{"formula": "chalcopyrite silver gallium sulfide", "case": "+2% biaxial strain in the (001) plane", "xc": "DFT (PBE)", "out-of-plane strain normal to (001) [%]": -2.817}
{"formula": "Fe5Co4Pd", "sg": "P4/mmm", "case": "-2% biaxial strain in the (001) plane", "xc": "DFT (PBE)", "out-of-plane strain normal to (001) [%]": 2.743}
{"formula": "anatase hafnium oxide", "case": "-1% biaxial strain in the (001) plane", "xc": "DFT (PBE)", "out-of-plane strain normal to (001) [%]": 1.277}
{"formula": "La2NiIn5Ga5", "sg": "I-4m2", "case": "+1.6% biaxial strain in the (001) plane", "xc": "DFT (PBE)", "out-of-plane strain normal to (001) [%]": -1.274}
{"formula": "BaTiO3", "sg": "I4/m", "case": "+1% biaxial strain in the (001) plane", "xc": "r2SCAN meta-GGA", "out-of-plane strain normal to (001) [%]": -0.718}
{"formula": "tetragonal Ba₂O₆SnTi", "sg": "No. 99", "case": "+1% biaxial strain in the (001) plane", "xc": "DFT (PBE)", "out-of-plane strain normal to (001) [%]": -0.874}
{"formula": "hollandite O₈RbRu₄", "case": "+2.4% biaxial strain in the (001) plane", "xc": "DFT (PBEsol)", "out-of-plane strain normal to (001) [%]": -1.136}
{"formula": "tetragonal GaN₆Sc₅", "sg": "No. 123", "case": "+2% biaxial strain in the (001) plane", "xc": "DFT (PBEsol)", "out-of-plane strain normal to (001) [%]": -1.173}
{"formula": "Fe2Co5", "sg": "I4/mmm", "case": "-0.5% biaxial strain in the (001) plane", "xc": "DFT-LDA", "remark": "doubtful", "out-of-plane strain normal to (001) [%]": 0.443}
{"formula": "tetragonal Mn₆N₂NiPt", "sg": "No. 123", "case": "+2.4% biaxial strain in the (001) plane", "xc": "DFT-LDA", "out-of-plane strain normal to (001) [%]": -1.069}
{"formula": "paramelaconite (Cu₄O₃)", "case": "+3.6% biaxial strain in the (001) plane", "xc": "DFT-LDA", "out-of-plane strain normal to (001) [%]": -3.875}
{"formula": "tetragonal CuLi₂NaO₂", "sg": "No. 107", "case": "-3% biaxial strain in the (001) plane", "xc": "DFT (PBEsol)", "out-of-plane strain normal to (001) [%]": 2.183}